Calculations on HfV2C2Si (P3m1) ((0001) in-plane biaxial strain of -3.6%, no out-of-plane cell relaxation) with PBE (remark: doubtful) yield a strain energy of 46.12 meV/atom.

With MACE-MPA-0 (machine-learned potential), we obtain for rock-salt LaAs (Fm-3m) (+1% uniaxial strain along [110]) a strain energy of 0.864 meV/atom and a σ (uniaxial, tension positive) of 0.932 GPa.

Calculations on a sheet of germanium monoselenide (uniaxial strain of +2.25% parallel to the shortest primitive vector, no Poisson relaxation) with LDA yield a strain energy of 3.735 meV/atom and a uniaxial membrane stress (negative in compression) of 1.307 N/m.

Calculations on ordered Sn0.375Si0.125Ge0.5 (P3m1) (+2% axial strain in the [0001] direction) with GFN1-xTB (tight binding) yield a strain energy of 2.940 meV/atom and a σ (uniaxial, tension positive) of 1.524 GPa.

Calculations on zincblende cadmium telluride (+3.6% axial strain in the [001] direction) with B3LYP+D3(BJ) (remark: doubtful: it includes the strain energy of another functional's geometry) yield a strain energy of 2.686 meV/atom.

Calculations on C40 chromium disilicide (+3% axial strain in the [0001] direction) with SevenNet-0 (machine-learned potential) yield a strain energy of 5.536 meV/atom and a σ (uniaxial, tension positive) of 4.846 GPa.

With PET-OMat-S (machine-learned potential), we obtain for sulvanite-type Cu3TaSe4 (P-43m) (-1.5% uniaxial strain along [111], other dimensions held) a strain energy of 0.872 meV/atom and a σ (uniaxial, tension positive) of -0.821 GPa.

Calculations on YInGa2O6 (R3) (+1% biaxial strain in the (10-10) plane) with SevenNet-0 (machine-learned potential) yield a strain energy of 1.623 meV/atom and a mean in-plane normal stress in the tension-positive convention of 2.171 GPa.

With SevenNet-0 (machine-learned potential), we obtain for W6C5 (C2/m) (+0.5% axial strain in the [100] direction) a strain energy of 0.066 meV/atom and a σ (uniaxial, tension positive) of 0.346 GPa.

With SevenNet-l3i5 (machine-learned potential), we obtain for NaCl-type tin(II) sulfide ((001) biaxial strain, ε = +1%) a strain energy of 2.090 meV/atom and a mean in-plane normal stress in the tension-positive convention of 1.313 GPa.

With r2SCAN, we obtain for bct tin (I4/mmm) ((110) biaxial strain, ε = -1.2%) (remark: doubtful) a strain energy of 1.011 meV/atom.

Calculations on rutile GeO2 (P42/mnm) (-4.5% uniaxial strain along [001]) with PBE yield a strain energy of 27.28 meV/atom and a σ (uniaxial, tension positive) of -20.75 GPa.

With PBE, we obtain for titania (Fd-3m) (-2.4% strain along [001], no Poisson relaxation) a strain energy of 5.200 meV/atom and a σ (uniaxial, tension positive) of -2.595 GPa.

With RPBE+D3, we obtain for a sheet of Bi2Se2Te (biaxially strained in plane by +0.8%) a strain energy of 0.774 meV/atom and a mean in-plane 2D stress (positive = tensile) of 0.608 N/m.

With PBE+D3(BJ), we obtain for ordered W0.5Mo0.5Se2 (P-6m2) ((0001) biaxial strain, ε = +0.75%) a strain energy of 1.371 meV/atom and a mean in-plane normal stress in the tension-positive convention of 1.661 GPa.

With GFN1-xTB (tight binding), we obtain for In3Ga2AlP6 (P3m1) ((0001) biaxial strain, ε = -2.4%) a strain energy of 12.27 meV/atom and a mean in-plane normal stress in the tension-positive convention of -3.494 GPa.

With Stillinger-Weber (force field), we obtain for Cd6S5Se (Cm) ((001) biaxial strain, ε = +1%) a strain energy of 1.850 meV/atom and a mean in-plane normal stress in the tension-positive convention of 1.181 GPa.

With PET-OMAD-S (machine-learned potential), we obtain for a sheet of lead monoxide (uniaxial strain of -2.4% in the sheet plane, transverse to the shortest primitive vector) a strain energy of 0.974 meV/atom and a uniaxial membrane stress (negative in compression) of -0.399 N/m.

With PET-MAD-S 1.6 (machine-learned potential), we obtain for cubic spinel zinc indate (+1.2% axial strain in the [001] direction) a strain energy of 0.698 meV/atom and a σ (uniaxial, tension positive) of 1.524 GPa.

With PET-OMat-S (machine-learned potential), we obtain for 6H-zinc sulphide ((0001) biaxial strain, ε = +0.8%) a strain energy of 1.191 meV/atom and a mean in-plane normal stress in the tension-positive convention of 1.166 GPa.

Calculations on Ba2HfZrO6 (P4/mmm) (+2.25% uniaxial strain along [001], other dimensions held) with PBE yield a strain energy of 6.504 meV/atom and a σ (uniaxial, tension positive) of 5.905 GPa.

Calculations on In3GaAs2Sb2 (Cm) (+2.4% biaxial strain in the (010) plane) with r2SCAN yield a strain energy of 11.24 meV/atom and a mean in-plane normal stress in the tension-positive convention of 2.435 GPa.

With PBE, we obtain for GaB5N5P (P3m1) (+1.2% biaxial strain in the (0001) plane) a strain energy of 3.798 meV/atom and a mean in-plane normal stress in the tension-positive convention of 6.858 GPa.

Calculations on MgCd5S3Te3 (Pm) ((001) biaxial strain, ε = +1.2%) with PBE yield a strain energy of 1.852 meV/atom and a mean in-plane normal stress in the tension-positive convention of 0.906 GPa.